At the DFT-HSE06 level, Hg on Hf's site in monoclinic HfO2 (P21/c) (net spin 0 μB at charge +2 and 1 μB at charge +1) (remark: the host also self-traps holes; such energies were too low in their lab check) shows a vertical photoionization energy for hole emission from charge state +2 of 2.12 eV.